DFT results

1. orthorhombic magnesium silicon nitride, gold on the magnesium site, 1-in-8 replacement: DFT (PBE) ΔE_sub 5.20 eV
2. (0 1 0) AlB2N3 surface (Cm, monoclinic), t_film = 5.3 Å: DFT (PBE) ionization energy 5.22 eV
3. BN, (10-10) film, about 9 Å thick, with Al for the outermost B: DFT (PBEsol) average nearest-neighbor distance 1.569 Å, thickness d from the bottommost to the topmost atom 7.997 Å, distance from a substituent to the closest unsubstituted atom of the slab 1.800 Å
4. NaLiNb2O6 (R3), N substituting for O (3-fold site), 1 in 24: vdW-DF-cx total magnetic moment per cell 1 Bohr magnetons, highest spin moment of any atom 0.647 Bohr magnetons
5. Si5C3Ge2 (Imm2, orthorhombic): PET-OMat-S (machine-learned potential) modulus of rigidity (Hill average) 82.32 GPa, VRH-averaged elastic modulus E 204.0 GPa, Poisson's ratio from the Hill-averaged bulk and shear moduli 0.239, hardness (Vickers, empirical estimate) 12.43 GPa
6. Mg2CdZn3O6 (P3m1), B substituting for Zn (site 1 of 3), 1 in 9: DFT (PBEsol) (remark: doubtful) total magnetic moment per cell 0.122 Bohr magnetons, highest spin moment of any atom 0.007 Bohr magnetons
7. PbGeO4 (Pmn21, orthorhombic): MACE-MPA-0 (machine-learned potential) compression modulus 146 GPa
8. 3R-Nb2CS2, chlorine on the sulfur site, 1-in-14 replacement: PET-OMat-S (machine-learned potential) (remark: doubtful: it includes the strain energy of another functional's geometry) ΔE_sub -0.78 eV
9. B2 ZrRu (Pm-3m): DFT (PBEsol) DOS within ~0.4 eV of EF 0.326 states/eV per atom
10. Li3TlTeSe2 (P4/mmm): WC DOS within ~0.4 eV of EF 0.288 states/eV per atom
11. Hf3S4Se2 (C2/m, monoclinic), two-dimensional (2D) nanosheet, thickness 1 layer: rev-vdW-DF2 hole effective mass (harmonic mean over directions) 0.220 m_0
12. (10-10) RuRe surface (P-3m1, trigonal), t_film = 4.8 Å: DFT-LDA DOS within ~0.2 eV of EF 1.254 states/eV per atom
13. (11-20) BiSb3 surface (R3m, rhombohedral), t_film = 4.4 Å: PBE+D3 theoretical energy gap 0.00 eV
14. MgCaTe2 (P3m1, trigonal), neutral calcium on the magnesium site, biaxially strained by +1.2% in the (0001) plane, cell of 36 atoms: DFT (PBEsol) mean outward NN displacement Δr around the defect 0.194 Å, greatest distance moved by any host atom 0.494 Å
15. Co3Mn3SO5 (P31m, trigonal): DFT (PBEsol) (remark: not the ground state; doubtful: the cell and its end members may not have kept one structure) MnCoS2–MnCoO2 mixing energy (P-3m1 endmembers as reference) 75.51 meV/atom
16. (0 1 0) MnNbP surface (Pnma, orthorhombic), t_film = 5.4 Å: r2SCAN meta-GGA (remark: doubtful: it includes the strain energy of another functional's geometry) γ_surf 2.14 J m-2
17. ordered In0.25Ga0.75Se (P21/m, monoclinic), two-dimensional (2D) nanosheet, thickness 1 layer: HSE06@PBE theoretical energy gap 2.56 eV
18. BiSbTe3 (R3m, rhombohedral), two-dimensional (2D) nanosheet, 2 layers thick: PBE+D3 (remark: doubtful) conduction band minimum below the vacuum level 4.54 eV
19. TiSiC2 (P3m1, trigonal), vanadium on the titanium site (site 1 of 3), 1-in-9 replacement: DFT (PBEsol) total magnetic moment per cell 1 Bohr magnetons, highest spin moment of any atom 0.112 Bohr magnetons
20. GeAsSe (Pnna, orthorhombic), two-dimensional (2D) nanosheet, 3 layers thick: r2SCAN meta-GGA theoretical minimum direct energy gap 2.128 eV
21. (1 1 0) CdPb4Te5 surface (I4/m, tetragonal), t_film = 7.1 Å: DFT (PBEsol) γ_surf 0.31 J m-2
22. Co3W (Pm-3m, cubic): DFT (PBE) unit cell dimension a 3.592 Å
23. (0 0 1) rock-salt scandium nitride surface, t_film = 18.0 Å: HSE06 hybrid DFT theoretical minimum direct energy gap 0.863 eV [experimental value: bulk ScN (rock-salt, Fm-3m): smallest direct gap = 2.1 eV]
24. (11-20) ordered Ga0.5Al0.5N surface (P3m1, trigonal), t_film = 9.4 Å: PET-MAD-S 1.6 (machine-learned potential) γ_surf 2.18 J m-2
25. Pb7S6Se (R-3m), Br substituting for S (site 2 of 3), 16.7% Br: WC theoretical occupied-unoccupied gap 0.000 eV
26. (1 1 0) NiCo2FeB2 surface (Fmm2, orthorhombic), t_film = 7.2 Å: DFT (PBEsol) γ_surf 2.83 J m-2
27. (11-20) FeNi surface (R-3m, rhombohedral), t_film = 3.7 Å: EAM (force field) γ_surf 1.87 J m-2
28. monoclinic hafnium oxide, niobium on the hafnium site, with 25% niobium: DFT (PBE) total magnetic moment per cell 1 Bohr magnetons, highest spin moment of any atom 0.698 Bohr magnetons
29. GeTi2SnO8 (R3m): WC (remark: doubtful) hole effective mass (harmonic mean over directions) 2.452 m_0
30. Ga4AlAs5 (I-4): DFT (PBEsol) unit cell dimension a 8.996 Å, lattice parameter c 5.689 Å
31. Mg2SnSiN4 (I-4), Sb substituting for Si, 1 in 4: DFT-LDA (remark: doubtful) ΔE_sub 5.37 eV
32. BiSbSeTe2 (P21/m, monoclinic), two-dimensional (2D) nanosheet, 2 layers thick: DFT-LDA conduction band minimum below the vacuum level 4.58 eV